Simulation summary

amorphous SiO2 with 4.1 OH groups/nm², C atom (in C8H20HfN2; bonded to 2 H, N and C; one of 4 alike) of the adsorbed product of the step O-H* + O-Hf(NEt2)3* → (O)2Hf(NEt2)2* + HNEt2 (earlier: Hf(NEt2)4 binds at O-H and loses NEt2 as HNEt2), surface concentration Γ = 0.69 nm⁻²; r²SCAN+rVV10 (remark: one small patch, and a learned potential made the glass; the surface is metastable, as it has a lower form; the product may have lower forms); bond length C-H: 1.10 Å; bond length C-N: 1.46 Å; bond length C-C: 1.52 Å; height above the adsorbate-free surface's top heavy atom: -0.7 Å
gaseous difluoromethane (CH2F2), C atom (bonded to 2 H and 2 F), free molecule; r²SCAN+rVV10; bond length C-H: 1.09 Å; bond length C-F: 1.36 Å
clean Rh(111), C atom (bonded to 3 H and C; 6.5 Å above the adsorbate-free surface's top heavy atom) of intact adsorbed Si(OEt)4, surface concentration Γ = 1.01 nm⁻²; r²SCAN+rVV10; bond length C-H: 1.09 Å; bond length C-C: 1.51 Å
clean Ir(111), C atom (in CH3; bonded to 3 H, and to Ir of the surface) of reacted AlHMe2 (split into CH3Al (on Ir), H (on Ir) and CH3 (on Ir)), surface concentration Γ = 0.98 nm⁻²; r²SCAN+rVV10 (remark: other products may be lower); bond length C-H: 1.09 Å; bond length C-Ir (to the surface): 2.12 Å; height above the adsorbate-free surface's top heavy atom: 2.2 Å
Mo(110)-(2×1)-O (θ = 1/2, 3-fold hollow sites), C atom (in CH3; bonded to 3 H, and to 3 Mo of the surface) of reacted AlMe2Cl (split into CH3AlCl (on Mo and O) and CH3 (on Mo)), surface concentration Γ = 0.89 nm⁻²; r²SCAN+rVV10 (remark: other products may be lower); bond length C-H: 1.10 Å; shortest bond length C-Mo (to the surface): 2.27 Å; longest bond length C-Mo (to the surface): 2.66 Å; height above the adsorbate-free surface's top heavy atom: 0.7 Å
H-covered Si(100)-p(2×1) with all dimers doubly occupied (one H per dimer Si), C atom (in C4H9O; bonded to 2 H, O and C) of reacted butanal (turned into C4H9O (with H from the slab, on Si)), surface concentration Γ = 0.85 nm⁻²; r²SCAN+rVV10 (remark: other products may be lower); bond length C-H: 1.10 Å; bond length C-O: 1.43 Å; bond length C-C: 1.51 Å; height above the adsorbate-free surface's top heavy atom: 1.9 Å
gaseous bis(N,N'-diisopropylacetamidinato)magnesium (Mg(iPr-amd)2), C atom (bonded to 3 H and C; C-C 1.51 Å; one of 2 alike), free molecule; r²SCAN+rVV10; bond length C-H: 1.09 Å
amorphous InGaZnO4 with 6.9 OH groups/nm², C atom (bonded to H and 2 C; one of 3 alike) of intact adsorbed MgCp2, surface concentration Γ = 0.86 nm⁻²; r²SCAN+rVV10 (remark: one small patch, and a learned potential made the glass; the surface is metastable, as it has a lower form; partly dissociated, with a bond stretched by over 18%; a bond of the surface opens); bond length C-H: 1.08 Å; shortest bond length C-C: 1.39 Å; longest bond length C-C: 1.42 Å; height above the adsorbate-free surface's top heavy atom: 0.5 Å
clean Ru(0001), C atom (in CH3Ga; bonded to 3 H and Ga) of reacted GaMe3 (split into CH3Ga (on Ru) and 2 × CH3 (on Ru)), surface concentration Γ = 0.99 nm⁻²; r²SCAN+rVV10 (remark: other products may be lower); bond length C-H: 1.09 Å; bond length C-Ga: 1.95 Å; height above the adsorbate-free surface's top heavy atom: 4.0 Å
hydroxylated α-Al2O3(0001) (15.3 bridging OH/nm²), C atom (bonded to 3 H and C; one of 8 alike) of intact adsorbed Ti(OiPr)4, surface concentration Γ = 0.73 nm⁻²; r²SCAN+rVV10; bond length C-H: 1.09 Å; bond length C-C: 1.52 Å; height above the adsorbate-free surface's top heavy atom: 3.2 Å
β-Si3N4(0001) with 6.0 NH2 and 6.0 NH per nm², C atom (in C5HF6O2, which has no bond to the surface; bonded to H and 2 C) of reacted hexafluoroacetylacetone (enol) (split into C5HF6O2 (with no bond to the surface) and H (on N)), coverage 0.67 per nm²; r²SCAN+rVV10 (remark: other products may be lower); bond length C-H: 1.08 Å; shortest bond length C-C: 1.40 Å; longest bond length C-C: 1.41 Å; height above the adsorbate-free surface's top heavy atom: 3.2 Å
clean (100) surface of TiN, C atom (in C3H5O2; bonded to 2 H and 2 C) of reacted EtCOOH (split into C3H5O2 (on Ti) and H (on Ti)), surface concentration Γ = 0.86 nm⁻²; r²SCAN+rVV10 (remark: other products may be lower); bond length C-H: 1.09 Å; shortest bond length C-C: 1.51 Å; longest bond length C-C: 1.52 Å; height above the adsorbate-free surface's top heavy atom: 4.1 Å
gaseous dimethylzinc (ZnMe2), C atom (bonded to 3 H and Zn; one of 2 alike), free molecule; r²SCAN+rVV10; bond length C-H: 1.09 Å; bond length C-Zn: 1.91 Å
bare cubic TaN(100), distorted, C atom (in C6H15NSi; bonded to 3 H and C; one of 4 alike) of reacted SiH3(NiPr2) (split into C6H16NSi (on N and Ta) and H (on Ta)), coverage 0.65 per nm²; r²SCAN+rVV10 (remark: the thin slab distorts; the surface is metastable, as it has a lower form; other products may be lower); bond length C-H: 1.09 Å; bond length C-C: 1.53 Å; height above the adsorbate-free surface's top heavy atom: 3.7 Å
monoclinic HfO2(-111) hydroxylated to 2.3 bridged and 2.3 terminal OH groups/nm², C atom (in C9H24HfN3O3; bonded to 2 H, N and C; one of 2 alike) of the adsorbed product of the step O-Hf(NEtMe)3* + O3 → O-Hf(NEtMe)2(NMeCHMe-OOOH)* (earlier: Hf(NEtMe)4 binds at O-H and loses NEtMe as HNEtMe), surface concentration Γ = 0.76 nm⁻²; r²SCAN+rVV10 (remark: the product may have lower forms); bond length C-H: 1.10 Å; bond length C-N: 1.46 Å; bond length C-C: 1.53 Å; height above the adsorbate-free surface's top heavy atom: 3.1 Å
bare NiSi (010) substrate (Pnma axes, b < a, c), C atom (in C2H5; bonded to 2 H and C, and to Si of the surface; one of 2 alike) of reacted GaEt3 (split into C2H5Ga (on Ni) and 2 × C2H5 (on Si)), surface concentration Γ = 0.89 nm⁻²; r²SCAN+rVV10 (remark: the thin slab distorts; the surface is metastable, as it has a lower form; other products may be lower); bond length C-H: 1.10 Å; bond length C-C: 1.53 Å; bond length C-Si (to the surface): 1.91 Å; height above the adsorbate-free surface's top heavy atom: 2.0 Å
clean CoSi2(111) surface with Si–Co–Si trilayer termination, C atom (bonded to 3 H and C; C-C 1.48 Å) of intact adsorbed acetylacetone (enol), surface concentration Γ = 0.91 nm⁻²; r²SCAN+rVV10; bond length C-H: 1.09 Å; height above the adsorbate-free surface's top heavy atom: 3.1 Å
gaseous (1,3-cyclohexadiene)(methylcyclopentadienyl)iridium (Ir(MeCp)(chd)), C atom (bonded to 3 H and C), free molecule; r²SCAN+rVV10; bond length C-H: 1.09 Å; bond length C-C: 1.49 Å
bare W(110), C atom (bonded to 2 H and 2 C; C-C 1.52 Å; one of 3 alike) of intact adsorbed HexSH, coverage 0.88 per nm²; r²SCAN+rVV10 (remark: at best metastable, as a reacted form is lower); bond length C-H: 1.10 Å; height above the adsorbate-free surface's top heavy atom: 3.9 Å
gaseous tetraethoxygermane (Ge(OEt)4), C atom (bonded to 3 H and C; one of 4 alike), free molecule; r²SCAN+rVV10; bond length C-H: 1.09 Å; bond length C-C: 1.51 Å